Simulation summary

As2La3Te (Immm, #71) by HSE06 => Debye temperature (elastic) 267.1 K
AsBi4GaIn4 (Imm2, #44) by PBEsol => Debye temperature (elastic) 154.3 K